Simulation summary

Crystal	Symmetry	System	Theory	Remark	Result
ordered Hf0.5Zr0.5O2	Pc	vacancy on the Hf sublattice, polar orthorhombic polymorph, (001) planes occupied alternately by hafnium and zirconium, defect with net charge -1, electron spin 1/2 and symmetry close to C1	PBEsol on HSE06 geometries	the state is in doubt	N↑ − N↓ summed over all Hf atoms 0.01 electrons; N↑ − N↓ summed over all O atoms 0.99 electrons; N↑ − N↓ summed over all Zr atoms 0.00 electrons
H-covered Si(001)-(2×1) with rebonded SB step edges, apart from the reacting sites	-	reaction Ge2H6(g) → GeH3* + GeH3* (dissociative adsorption) at the two atoms of the upper terrace's last dimer (bare Si and bare Si), cell cross-section 4.73 nm² parallel to the surface	r2SCAN+rVV10	other bonds change too; the product isn't quite the equation's	ZPE(product) − ZPE(separated reactants) -0.02 eV
CCC_ads → C2_ads + C_ads on Ni2Si(100) (δ phase, Ni surface termination, Miller indices for b < a < c)	-	-	harmonic transition-state theory on optB88-vdW//rev-vdW-DF2	the same calculation in rev-vdW-DF2 missed its lab check on barriers; the surface itself rearranges	base-10 logarithm of the forward reaction rate constant in s⁻¹ at 200 °C -2.5; base-10 logarithm of the forward reaction rate constant in s⁻¹ at 300 °C 0.3; base-10 logarithm of the forward reaction rate constant in s⁻¹ at 400 °C 2.2; log10 of the backward rate constant in site⁻¹ s⁻¹ at 300 °C and unit coverages 1.9
CH4 adsorbed on fluorinated bixbyite In2O3(111) with 3.4 bridging F per nm²	-	undissociated, 0.56 molecules/nm²	r2SCAN+rVV10	-	surface preparation energy (distortion to the adsorption geometry) 0.01 eV; adsorbate preparation energy 0.00 eV; interaction energy between the distorted adsorbate and distorted surface -0.32 eV; nonlocal dispersion contribution to the adsorption energy -0.14 eV; ΔZPVE upon adsorption 0.03 eV; highest adsorbate harmonic frequency 3146 cm^-1
amorphous In-Ga-Zn-O (In:Ga:Zn = 2:1:2)	-	O atom (neighbours Ga at 1.81 Å (which has 4 O), In at 2.11 Å (5 O), In at 2.16 Å (5 O); 2.63 Å from the defect) at interstitial H (charge -1; as H on metal; nearest metals In at 1.8 Å, In at 2.0 Å, In at 3.0 Å, Ga at 3.0 Å and Zn at 3.2 Å)	r2SCAN ΔSCF	not checked against measurements; a learned potential made the glass; usually not the lowest form at this charge; without the cell's charged background, about 0.2 eV higher per unit of positive charge	O 1s core-level binding energy shift relative to the O average in the defect-free film -0.11 eV
an adlayer of RuCp on Ru(10-11)	-	0.93 nm² cell	rev-vdW-DF2	-	work function of the adsorbate-covered surface at 1.1 per nm² 4.41 eV; Δq_Bader per adsorbate (mean, negative for electron gain) at 1.1 nm⁻² 0.10 e; work function of the adsorbate-covered surface at 2.2 per nm² 4.18 eV; Δq_Bader per adsorbate (mean, negative for electron gain) at 2.2 nm⁻² 0.02 e; work function of the adsorbate-covered surface at 3.2 per nm² 4.12 eV; Δq_Bader per adsorbate (mean, negative for electron gain) at 3.2 nm⁻² -0.02 e
alpha-alumina	R-3c	vacancy on the Al sublattice, charge -1, spin 1, about C1 symmetry, nucleus: O with 3 Al at 1.77 to 1.84 Å, 3.12 Å from the atom with the most spin	DD-PBE0 on HSE06 geometries	-	¹⁷O hyperfine coupling (A_xx + A_yy + A_zz)/3 -4.05 MHz; ¹⁷O anisotropic HFCC A_aniso (A∥ = A_iso + 2A_aniso) -2.68 MHz; local spin population from Voronoi analysis 0.030 electrons
hydroxylated (101) face of α-cristobalite SiO2 with 4.9 OH nm⁻² present as single silanols	-	band of the Si-O stretch of O bonded to Hf and Si (mixed with the Hf-O stretch of O bonded to Hf and Si; one mode per cell) at the reacting site before the step O-HfCl3* + N2H4 → O-HfCl2(NHNH2)* + HCl (earlier: HfCl4 binds at O-H and loses Cl as HCl), cell covering 1.6 square nanometres	r2SCAN+rVV10	such values missed their lab check in r2SCAN+rVV10	ω_harm 1030 cm^-1; harmonic band position after H → D exchange 1032 cm^-1
wurtzite AlN co-doped with Mg (16.7% of cation sites) and Ta (8.33% of cation sites)	-	(0001)-oriented film at +1% biaxial strain, single Al36Mg8Ta4N48 special quasirandom structure	LDA	the same calculation in r2SCAN+rVV10 missed its lab check	ε_xx^∞ (x ⊥ c) 4.92; high-frequency dielectric constant parallel to the c axis 5.23
the gas-phase reaction Al(CH3CH(CH2)CH3)2I → Al(CH3CH(CH2)CH3)I + CH3CH(CH2)CH3	-	-	a collision-limit estimate on PBE0-D3(BJ) with Lindemann falloff	not checked against measurements	lg(k_upper / s⁻¹) at 300 °C, 100 Pa of N2 -7.3
F/γ-TiAl(110) (Al-terminated)	-	1.37 nm² of surface per periodic cell	RPBE//rev-vdW-DF2	not checked against measurements; the surface itself rearranges; at best metastable in rev-vdW-DF2; lies above a mixture of thinner and denser layers in rev-vdW-DF2; may be far too high, as forms that rebuild the surface were set aside	average formation energy per adsorbate at a coverage of 21.2 nm⁻², relative to gas-phase F2 -4.00 eV
gas-phase dissociative ionization e⁻ + SiMe(OH) → Si(OH)⁺ + CH3 + 2 e⁻	-	-	r2SCAN-D4//ωB97X-D3(BJ)	not checked against measurements	thermodynamic threshold (T = 0 K) 9.74 eV
LuCu2Si2 (lutetium copper silicide)	I4/mmm	r²SCAN geometry	PBEsol + Boltzmann transport with a constant mean free path	not checked against measurements	orbital MR (B ⊥ I, Bλ = 100 T nm, three-axis average) 0.93 %; orbital MR (B ⊥ I, Bλ = 1000 T nm, three-axis average) 24 %; longitudinal orbital MR (three-axis average, field × mean free path = 100 T nm) 0.64 %; longitudinal orbital MR (three-axis average, field × mean free path = 1000 T nm) 15 %
gaseous c-C4H7F	-	name: fluorocyclobutane	ωB97X-D3(BJ)	-	Hirshfeld charge on F -0.12 e; Hirshfeld partial charge on the CH unit 0.08 e; least positive Hirshfeld partial charge among the CH2 groups 0.01 e; highest q_Hirshfeld among the CH2 groups 0.02 e
bare AlN(10-10)	-	band of the Mo-O stretch of O bonded to Mo (one mode per cell) at the reacting site after the step MoO2Cl2 → MoO2Cl* + Cl*, cell covering 0.9 square nanometres	PBEsol	not checked against measurements; the product may have lower forms	out-of-plane IR intensity per cell 1.0 km/mol
a-HfO2 (6.7 OH/nm²)	-	reaction Mo(C6H6)2 → Mo(C6H6)* + C6H6, cell footprint 1.19 nm²	r2SCAN+rVV10	not checked against measurements; one patch of a glass that a learned potential made	by-product desorption energy 0.55 eV